Simulation summary

| Crystal | Symmetry | Case | Functional | Surface energy γ [J/m^2] |
|---|---|---|---|---|
| PaCo2Si2(105) surface | I4/mmm, No. 139 | - | DFT (r2SCAN) | 2.03 |
| Sn2SeS | Pmc21 | (010) surface | r²SCAN+rVV10 | 0.36 |